Calculated properties

Compound; Space group; Case; Functional; Calculated band gap [eV]
C3H5AuClN; P21/m; at 4 GPa; TASK; 3.9
Bi2O2Se; I4/mmm; -1.5% uniaxial strain along [100]; r²SCAN0; 2.0
monoclinic Ga5AlAs2Sb4; #5; -; PBEsol; 0.2
CaCu4As2; P42/mnm; on the lattice of CaCu4P2; PBEsol; 0.0
Nb3Mo2CrC2N4; Cm; -; HSE12s; 0.0
trigonal CrSCl; #156; under 4 GPa; HSE06; 2.7
orthorhombic Zn2CdTe3; #36; -; HSE06; 1.9
monoclinic GeBiTe3; #11; -; HSE06; 0.0